transition-state theory on rev-vdW-DF2//r²SCAN+rVV10 predicts that the reaction O-H* + Ru(EtCp)2 → O-Ru(EtCp)* + EtCpH (Ru(EtCp)2 = bis(ethylcyclopentadienyl)ruthenium) at a full inhibitor layer of 1,2,4-triazole (bound by triazole + OH* → C2H2N3* + H2O; 3.4 per nm²) on amorphous SiO2 with 4.1 OH per nm² (1.45 nm² cell, gas at 10 Pa) (remark: not checked against measurements; from a constrained structure, not a true saddle; one patch of a glass that a learned potential made; the slab has a lower form; with estimated vibrations) has a log10 k_fwd (k_fwd in s⁻¹, adsorbed reactant) at 250 °C of -46.4. transition-state theory on rev-vdW-DF2//r²SCAN+rVV10 predicts that the reaction Hf(NMe2)4 → Hf(NMe2)3* + NMe2* (with further changes of bonds; Hf(NMe2)4 = tetrakis(dimethylamido)hafnium) on hydroxylated m-HfO2(-111) (2.3 terminal OH/nm², 2.3 bridging OH/nm²) (surface cell area 1.31 nm², p = 10 Pa) (remark: this method missed its lab check on sticking probabilities; with estimated vibrations) has a log10 k_fwd (k_fwd in s⁻¹, adsorbed reactant) at 250 °C of 5.9. transition-state theory on rev-vdW-DF2//r²SCAN+rVV10 predicts that the reaction [C5H7O2]* + WCl5 → Cl* + [C5H7O2]WCl4 at a full inhibitor layer of acetylacetone (enol) (bound by Hacac + OH* → C5H7O2* + H2O; 3.6 per nm²) on non-crystalline Al2O3 with 7.2 surface OH groups per square nanometer (surface cell area 1.11 nm², p = 10 Pa) (remark: not checked against measurements; from a constrained structure, not a true saddle; one patch of a glass that a learned potential made; the slab has a lower form; the true top may be higher; with estimated vibrations) has a log10 k_fwd (k_fwd in s⁻¹, adsorbed reactant) at 400 °C of -11.5. transition-state theory on rev-vdW-DF2//r²SCAN+rVV10 gives the reaction [C5H4N]* + Mo(cht)(CO)3 → [C5H4N]Mo(cht)(CO)2* + CO (Mo(cht)(CO)3 = tricarbonyl(cycloheptatriene)molybdenum) at a full inhibitor layer of pyridine (bound by pyridine → C5H4N* + ½ H2; 4.6 per nm²) on Mo (110), bare (surface cell area 1.54 nm², p = 10 Pa) (remark: not checked against measurements; a higher saddle may lie on the way; from a constrained structure, not a true saddle; with estimated vibrations) a log10 k_fwd (k_fwd in s⁻¹, adsorbed reactant) at 250 °C of -31.9. transition-state theory on HSE06-D3(BJ)//r²SCAN+rVV10 gives the reaction O-[C3H9Si]* + Hf(NMe2)4 → O-Hf(NMe2)3* + [C3H9Si]NMe2 (Hf(NMe2)4 = tetrakis(dimethylamido)hafnium) at a full inhibitor layer of (dimethylamino)trimethylsilane (bound by SiMe3(NMe2) + H* → SiC3H9* + C2H7N; 3.9 per nm²), less one molecule per cell, on non-crystalline Ta2O5 with 4.7 surface OH groups per square nanometer (surface cell area 1.27 nm², p = 10 Pa) (remark: not checked against measurements; from a constrained structure, not a true saddle; one patch of a glass that a learned potential made; the slab has a lower form; with estimated vibrations) a log10 k_fwd (k_fwd in s⁻¹, adsorbed reactant) at 250 °C of -11.3. transition-state theory on optB88-vdW//r²SCAN+rVV10 gives the reaction C6H6 → C6H5* + H* (by C-H scission, with the H going to the surface's N) on clean TiN(100) surface (surface cell area 1.16 nm², p = 10 Pa) (remark: r2SCAN+rVV10 missed its lab check on sticking probabilities; its electronic state is in doubt; with estimated vibrations) a log10 k_fwd (k_fwd in s⁻¹, adsorbed reactant) at 250 °C of -1.1. transition-state theory on rev-vdW-DF2//r²SCAN+rVV10 predicts that the reaction Ru(tmm)(CO)3 → Ru(tmm)(CO)2* + CO* (Ru(tmm)(CO)3 = tricarbonyl(trimethylenemethane)ruthenium) at a full inhibitor layer of butanethiol (bound by BuSH → C4H9S* + H*; 5.1 per nm²), less one molecule per cell, on clean (001) surface of C54-type TiSi2 (surface cell area 1.57 nm², p = 10 Pa) (remark: not checked against measurements; from a constrained structure, not a true saddle; the slab has a lower form; with estimated vibrations) has a log10 k_fwd (k_fwd in s⁻¹, adsorbed reactant) at 250 °C of -2.2. transition-state theory on optB88-vdW//r²SCAN+rVV10 gives the reaction Ta(NMe2)5 → Ta(NMe2)4* + NMe2* (Ta(NMe2)5 = pentakis(dimethylamido)tantalum) at a full inhibitor layer of acetic acid (bound by AcOH → C2H3O2* + ½ H2; 7.6 per nm²) on Ru (0001), bare (surface cell area 1.57 nm², p = 10 Pa) (remark: not checked against measurements; a surface atom is drawn up, over an unknown barrier; from a constrained structure, not a true saddle; its electronic state is in doubt; the top may be a constrained point on the way into the layer; with estimated vibrations) a log10 k_fwd (k_fwd in s⁻¹, adsorbed reactant) at 250 °C of -43.2. transition-state theory on ωB97M-V//r²SCAN+rVV10 predicts that the reaction [C2F3O2]* + HfCl4 → Cl* + [C2F3O2]HfCl3 at a full inhibitor layer of CF3COOH (bound by CF3COOH + NH2* → C2O2F3* + NH3; 3.4 per nm²) on amorphous Si3N4 with 4.3 NH2 and 4.3 NH per nm² (1.16 nm² cell, gas at 10 Pa) (remark: not checked against measurements; its edge-sharing tetrahedra may be unusually reactive; one patch of a glass that a learned potential made; the slab has a lower form; with estimated vibrations) has a log10 k_fwd (k_fwd in s⁻¹, adsorbed reactant) at 250 °C of -6.9. transition-state theory on optB88-vdW//r²SCAN+rVV10 gives the reaction Si-H* + SiMe3(NMe2) → Si-NMe2* + SiHMe3 (SiMe3(NMe2) = (dimethylamino)trimethylsilane) on H-passivated Si(110) with a single H bonded to every outermost Si atom (surface cell area 1.25 nm², p = 10 Pa) (remark: r2SCAN+rVV10 missed its lab check on sticking probabilities; with estimated vibrations) a log10 k_fwd (k_fwd in s⁻¹, adsorbed reactant) at 250 °C of -12.8. transition-state theory on HSE06-D3(BJ)//r²SCAN+rVV10 predicts that the reaction N-H* + MoF6 → N-MoF5* + HF on amorphous Si2N2O with surface coverages of 1.7 nm⁻² for NH2, 3.4 nm⁻² for OH and 3.4 nm⁻² for NH (surface cell area 1.18 nm², p = 10 Pa) (remark: r2SCAN+rVV10 missed its lab check on sticking probabilities; includes a surface proton's move; its edge-sharing tetrahedra may be unusually reactive; one patch of a glass that a learned potential made; the slab has a lower form; with estimated vibrations) has a log10 k_fwd (k_fwd in s⁻¹, adsorbed reactant) at 250 °C of 3.0. transition-state theory on ωB97M-V//r²SCAN+rVV10 gives the reaction Zr(NMe2)4 → Zr(NMe2)3* + NMe2* (Zr(NMe2)4 = tetrakis(dimethylamido)zirconium) at a full inhibitor layer of (dimethylamino)trimethylsilane (bound by SiMe3(NMe2) + H* → SiC3H9* + C2H7N; 3.0 per nm²), less one molecule per cell, on hydroxylated m-ZrO2(-111) slab carrying 4.5 bridging OH per nm² (surface cell area 1.33 nm², p = 10 Pa) (remark: not checked against measurements; from a constrained structure, not a true saddle; other bonds change too; with estimated vibrations) a log10 k_fwd (k_fwd in s⁻¹, adsorbed reactant) at 250 °C of 0.9. transition-state theory on optB88-vdW//r²SCAN+rVV10 predicts that the reaction HfCp(NMe2)3 → Hf(C5H5)(NMe2)2* + NMe2* (HfCp(NMe2)3 = (cyclopentadienyl)tris(dimethylamido)hafnium) at a full inhibitor layer of 3-hexyne (bound by hexyne → C6H9* + ½ H2; 3.4 per nm²) on W (110), bare (surface cell area 1.48 nm², p = 10 Pa) (remark: not checked against measurements; from a constrained structure, not a true saddle; the inhibitors move aside, over an unknown barrier; with estimated vibrations) has a log10 k_fwd (k_fwd in s⁻¹, adsorbed reactant) at 250 °C of -38.9. transition-state theory on optB88-vdW//r²SCAN+rVV10 predicts that the reaction HfCpCl3 → Hf(C5H5)Cl2* + Cl* (HfCpCl3 = trichloro(cyclopentadienyl)hafnium) at a full inhibitor layer of butanethiol (bound by BuSH → C4H9S* + ½ H2; 6.1 per nm²), less one molecule per cell, on Cu (111), bare (surface cell area 1.48 nm², p = 10 Pa) (remark: not checked against measurements; with estimated vibrations) has a log10 k_fwd (k_fwd in s⁻¹, adsorbed reactant) at 250 °C of -14.3. transition-state theory on rev-vdW-DF2//r²SCAN+rVV10 predicts that the reaction O-[C3H9Si]* + MoO2Cl2 → O-MoOCl2(O[C3H9Si])* at a full inhibitor layer of (dimethylamino)trimethylsilane (bound by SiMe3(NMe2) + H* → SiC3H9* + C2H7N; 2.7 per nm²), less one molecule per cell, on a-MoO3 with 4.1 OH/nm² (Mo native oxide model) (surface cell area 1.46 nm², p = 10 Pa) (remark: not checked against measurements; from a constrained structure, not a true saddle; one patch of a glass that a learned potential made; with estimated vibrations) has a log10 k_fwd (k_fwd in s⁻¹, adsorbed reactant) at 400 °C of -4.2. transition-state theory on ωB97M-V//r²SCAN+rVV10 gives the reaction HfCp(OMe)3 → Hf(C5H5)(OMe)2* + OMe* (HfCp(OMe)3 = (cyclopentadienyl)trimethoxohafnium) on amorphous WO3 with 4.1 OH/nm² (model of the native oxide on W) (surface cell area 1.46 nm², p = 10 Pa) (remark: r2SCAN+rVV10 missed its lab check on sticking probabilities; a lower path may exist; a structure isn't fully relaxed; one patch of a glass that a learned potential made; other bonds change too; the adsorbed molecule has a nearly broken bond; with estimated vibrations) a log10 k_fwd (k_fwd in s⁻¹, adsorbed reactant) at 250 °C of 7.9.